We ran SCAN on InGaAsSb (Pmm2) (remark: doubtful: it includes the strain energy of another functional's geometry) and found that its formation energy per atom is -0.2 eV atom⁻¹. We ran GGA-PBE on tantalum tungsten carbide (TaWC$_{2}$) (R$\bar{3}$m) (-1.5% biaxial strain parallel to (10$\bar{1}$0)) and found that its electronic DOS in a window of about ±0.2 eV centered on the Fermi energy is 0.385 states/eV per atom, its average Fermi velocity is 7.212 10⁵ m/s, its elastic strain energy is 10.17 meV per atom and its mean in-plane stress σ$_{∥}$ (positive = tensile) is -10.10 GPa. When GaSc$_{2}$BN$_{4}$ (Pm) is calculated with GGA-PBE, the mean atomic volume is 11 Å³ per atom. We ran LDA on Zn5SSe2Te2 (Imm2) and found that its formation energy per atom is -0.6 eV atom⁻¹. When In4SbP3 (P-43m) (+0.8% biaxial strain in the (001) plane) is calculated with PET-OMat-S (machine-learned potential), the elastic strain energy is 0.835 meV per atom and the mean in-plane stress σ$_{∥}$ (positive = tensile) is 0.575 GPa. When magnesium cadmium zinc sulfide (MgCdZn$_{2}$S$_{4}$) (P3m1) is calculated with HSE06+D3(BJ), the calculated band gap is 2.8 eV. We ran r²SCAN on AlB2-type TaB$_{2}$ (P6/mmm) and found that its ρ$_{calc}$ is 12.26 g/cm^3, its mean NN distance is 2.002 Å, its unit-cell edge length a is 3.092 Å, its cell parameter along the c axis is 3.314 Å and its average nearest-neighbor distance at the 12-coordinate Ta site is 2.435 Å. When it is measured, the density is 12.6 g/cm³ (AlB2 type, X-ray) and a = 3.088, c = 3.226 Å (hexagonal). We ran LDA on CdZn$_{5}$S$_{3}$Se$_{3}$ (Cm) (+3% biaxial strain parallel to (100)) and found that its orientationally averaged effective hole mass (harmonic average) is 0.304 m₀, its elastic strain energy is 14.71 meV per atom and its mean in-plane stress σ$_{∥}$ (positive = tensile) is 3.760 GPa.